First-principles data

SevenNet-0+D3(BJ) (machine-learned potential) gives Na2CdSiSe2Te2 (space group C2) (on the lattice of Ag2CdSiSe2Te2) a lowest q = 0 optical phonon frequency ν_opt (minus sign if imaginary) of 10.11 cm^-1.
r2SCAN predicts that TaRu5Si4 (space group #123) (at a pressure of 4 GPa) has a lowest q = 0 optical phonon frequency ν_opt (minus sign if imaginary) of 32.26 cm^-1.
HSE06 gives YSc3In4 (space group #139) a lowest q = 0 optical phonon frequency ν_opt (minus sign if imaginary) of 30.66 cm^-1.
HISS predicts that SrCuO6I (space group P312) has a lowest q = 0 optical phonon frequency ν_opt (minus sign if imaginary) of 127.4 cm^-1.
HSE06 predicts that CN (space group Pnnm) (-4.5% biaxial strain in the (010) plane, other dimensions held) has a lowest q = 0 optical phonon frequency ν_opt (minus sign if imaginary) of 391.1 cm^-1.
r²SCAN+D3(BJ) predicts that CuZn2AlS4 (space group #121) has a lowest q = 0 optical phonon frequency ν_opt (minus sign if imaginary) of 86.51 cm^-1, a ⟨ε∞⟩ of 5.732 and an orientationally averaged refractive index in the long-wavelength limit of 2.394.
PBEsol gives K2Ag2ThS4 (space group #12) ([100] axis strained uniaxially by +0.8%) a lowest q = 0 optical phonon frequency ν_opt (minus sign if imaginary) of 61.62 cm^-1.
PBEsol gives Rb2SeBr4 (space group #139) a lowest q = 0 optical phonon frequency ν_opt (minus sign if imaginary) of 25.92 cm^-1, a ⟨ε∞⟩ of 3.454, an orientationally averaged refractive index in the long-wavelength limit of 1.859 and a birefringence n∥ − n⊥ relative to the optic axis of -0.398.
PET-OMat-S (machine-learned potential) predicts that KLaIn2Br6 (space group #146) has a lowest q = 0 optical phonon frequency ν_opt (minus sign if imaginary) of 31.81 cm^-1.
PBEsol predicts that Cu2AlBS4 (space group #82) has a lowest q = 0 optical phonon frequency ν_opt (minus sign if imaginary) of 89.81 cm^-1, a lattice thermal conductivity at 300 K, averaged over x, y and z of 7.624 W/m·K, an in-plane (⊥ c) lattice thermal conductivity at 300 K of 7.283 W/m·K, a lattice thermal conductivity in the c direction at 300 K of 8.306 W/m·K and an orientation-averaged phonon thermal conductivity at 300 K for isotopically pure material of 7.680 W/m·K.
PBEsol gives KRbRuSe2Cl4 (space group #119) (remark: doubtful: two programs disagree under PBEsol) a lowest q = 0 optical phonon frequency ν_opt (minus sign if imaginary) of -76.83 cm^-1.
r2SCAN gives Fr2SnCl4 (space group I4/mmm) a lowest q = 0 optical phonon frequency ν_opt (minus sign if imaginary) of -82.57 cm^-1.
PBEsol predicts that ordered Cs2S0.5Se0.5 (space group #166) has a lowest q = 0 optical phonon frequency ν_opt (minus sign if imaginary) of 33.60 cm^-1, a ⟨ε∞⟩ of 3.667, an orientationally averaged refractive index in the long-wavelength limit of 1.915 and a birefringence n∥ − n⊥ relative to the optic axis of 0.001.
HSE06 gives CaAuLi (space group Imm2) a lowest q = 0 optical phonon frequency ν_opt (minus sign if imaginary) of 51.77 cm^-1.
MACE-MPA-0 (machine-learned potential) predicts that YAsO3 (space group #160) has a lowest q = 0 optical phonon frequency ν_opt (minus sign if imaginary) of 127.5 cm^-1.
PBEsol gives Zr6PtSi2 (space group #189) a lowest q = 0 optical phonon frequency ν_opt (minus sign if imaginary) of 95.06 cm^-1, a phonon-limited basal-plane resistivity at 300 K of 116.0 μΩ·cm, a phonon-limited resistivity along the c axis at 300 K of 35.40 μΩ·cm, an electron-phonon interaction constant lambda of 0.548 and a mean free path of electrons at 300 K of 2.470 nm.
r2SCAN predicts that NbWTiC3 (space group #156) (using the NbWSiC3 cell parameters) has a lowest q = 0 optical phonon frequency ν_opt (minus sign if imaginary) of 63.18 cm^-1.
r2SCAN predicts that AlB2 (space group #191) has a lowest q = 0 optical phonon frequency ν_opt (minus sign if imaginary) of 301.1 cm^-1.
PET-OMat-S (machine-learned potential) predicts that BeCd4SSe4 (space group R3m) has a lowest q = 0 optical phonon frequency ν_opt (minus sign if imaginary) of 26.94 cm^-1.
PET-OMAD-S (machine-learned potential) gives La2Pd2PBiO2 (space group #99) (at a pressure of 2.5 GPa) a lowest q = 0 optical phonon frequency ν_opt (minus sign if imaginary) of -57.65 cm^-1.
PBEsol gives Sc4La3BiO12 (space group #1) (+2% (001) biaxial strain, out-of-plane dimension fixed) a lowest q = 0 optical phonon frequency ν_opt (minus sign if imaginary) of 52.34 cm^-1, a ⟨ε∞⟩ of 5.270 and an orientationally averaged refractive index in the long-wavelength limit of 2.296.
PBEsol predicts that InAl2NAs2 (space group #71) has a lowest q = 0 optical phonon frequency ν_opt (minus sign if imaginary) of 69.08 cm^-1.
PET-OMat-S (machine-learned potential) predicts that VOsSb (space group F-43m) has a lowest q = 0 optical phonon frequency ν_opt (minus sign if imaginary) of 163.7 cm^-1.
PET-MAD-S 1.6 (machine-learned potential) gives Rb3AgI2 (space group Immm) a lowest q = 0 optical phonon frequency ν_opt (minus sign if imaginary) of 24.81 cm^-1.